Calculated properties

formula	space group	case	functional	index of refraction at λ = 450 nm (if hν is below the direct bandgap)	double refraction at 450 nm (if that is longer than the direct-gap wavelength)
sodium lutetium sulfide	R-3m	gap: HSE06, wavelength: 450, thickness: 500	r²SCAN+rVV10 with independent particles and HSE06's gap, at 450 nm	2.41	0.163